compound  space group  method  density [g cm⁻³]  nearest-neighbor distance averaged over all atoms [Å]  a [Å]  c-axis lattice parameter [Å]  mean distance between the P site and its first-shell neighbors [Å]
In<sub>5</sub>AlP<sub>6</sub>  #156  r2SCAN  4.383  2.505  4.116  20.32  2.526